MnP-type palladium monogermanide, (001)-oriented surface, 6.3 Å film by rev-vdW-DF2 → WF 4.50 eV
ordered W0.5Mo0.5Ge0.5Si1.5 in Amm2, (010)-oriented surface, 9.1 Å film by PBE+rVV10L → WF 4.38 eV
Co2NiSi6 in Immm, (100)-oriented surface, 5.7 Å film by DFT (PBE) → WF 4.87 eV
MoB in I41/amd, (110) surface, 4.4 Å film by DFT-LDA → WF 5.30 eV
CoNiGeSi in P2_1, (100)-oriented surface, 4.6 Å film by WC → WF 4.68 eV
nickel disilicide (NiSi2) in Fm-3m, (111)-oriented surface, 15.6 Å film by DFT-LDA → WF 4.76 eV [expt.: NiSi2 (Fm-3m): work function = 5.03 eV]
oP10-iron tetraboride, (010)-oriented surface, 7.9 Å film by DFT-LDA → WF 6.00 eV
NbAsP, slab cut parallel to the (100) plane, about 8 Å thick (on the ordered crystal's own axes), with Ge for the outermost As by DFT-LDA → WF 4.07 eV